DFT results

a parallel bilayer of WSi2N4 in AbBcBbA BcCaCcB stacking, at -4% biaxial strain, sites lettered from the bottom, anions in capitals / r2SCAN+rVV10 (remark: not checked against measurements) / calculated energy band gap: 3.0 eV
perovskite-phase BaTiO3 with Cd occupying 1 of the Ba sites in 8 formula units, stress-free, space group Amm2 / LDA (remark: not checked against measurements; functionals give different space groups; one mode may be slightly unstable) / calculated energy band gap: 2.1 eV
antipolar orthorhombic Pbca Hf0.5Zr0.5O2 with a strontium cation fraction of 3.12% and a compensating oxygen-vacancy concentration of 1.56% of O sites, coherent with the (001) plane of the polar phase at 0% biaxial strain, in its own most stable orientation, one SQS supercell (Zr16Hf15SrO63) / LDA (remark: not checked against measurements) / calculated energy band gap (counting any defect levels): 3.9 eV
wurtzite GaN alloyed with Zn and Hf at 8.33% and 8.33% of the cation sites, respectively, (0001)-oriented film at -2% epitaxial strain, biaxial, one Ga40Zn4Hf4N48 special quasirandom structure, uniform switching through the hexagonal layered (h-BN-type) phase / HSE06 on r2SCAN+rVV10 geometries / calculated energy band gap (at the transition state): 2.8 eV
GaN:Be,Si (12.5 and 12.5 cat%, respectively), layered hexagonal structure with the layers fixed flat, relaxed lattice parameters and positions (zero stress), one Ga36Be6Si6N48 SQS, no configurational averaging / HSE06 on r2SCAN+rVV10 geometries (remark: this method missed its lab check) / calculated energy band gap (counting any defect levels): 2.8 eV
Sc+P co-substituted Hf0.5Zr0.5O2 with the tetragonal P42/nmc structure (cation-site fractions: 9.38% Sc, 9.38% P), relaxed lattice parameters and positions (zero stress), one Hf13Zr13Sc3P3O64 SQS, no configurational averaging / HSE06 on r2SCAN+rVV10 geometries (remark: not checked against measurements; the tetragonal cell is distorted, and is tetragonal only on average) / calculated energy band gap (counting any defect levels): 5.7 eV
perovskite-phase SrZrO3 with 1 bismuth and 1 sodium co-substituted for strontium in every 8 formula units, most stable arrangement identified, P1 cell fully relaxed at 0 GPa / HSE06 on r2SCAN+rVV10 geometries (remark: not checked against measurements; functionals give different space groups) / calculated energy band gap: 5.0 eV
ferroelectric Pca21-phase ZrO2 with uncompensated V_O (1.56% of O sites), (001) film at +2% biaxial strain, Zr32O63 cell, lowest unconstrained path found for polarization reversal in 32 formula units / HSE06 on r2SCAN+rVV10 geometries / calculated energy band gap (at the transition state): 2.2 eV
polar orthorhombic HfO2 (space group 29) with cation-site La at 6.25% and compensating O vacancies on 1.56% of the O sublattice, coherent with the (111) plane of the polar phase at -3% biaxial strain, in its own most stable orientation, one SQS supercell (Hf30La2O63) / r2SCAN (remark: not checked against measurements) / calculated energy band gap (counting any defect levels): 4.2 eV
polar orthorhombic (Pca21) HfO2 with Sr on 3.12% of the cation sites and W on 3.12% of the cation sites, stress-free, one quasi-random Hf30SrWO64 cell / HSE06 on r2SCAN+rVV10 geometries (remark: not checked against measurements) / calculated energy band gap (counting any defect levels): 3.8 eV
layered hexagonal (held flat) AlN with O on 6.25% of the anion sites and compensating vacancies on 2.08% of the cation sites, clamped to the wurtzite phase's (0001) plane at -3% biaxial strain, Al47N45O3 cell / HSE06 on r2SCAN+rVV10 geometries (remark: this method missed its lab check) / calculated energy band gap (counting any defect levels): 5.1 eV
perovskite-phase SrHfO3 with Sn occupying 4 of the Hf sites in 8 formula units, single stress-free SQS cell, P-1 / DD-PBE0 on r2SCAN+rVV10 geometries (remark: not checked against measurements) / calculated energy band gap: 5.6 eV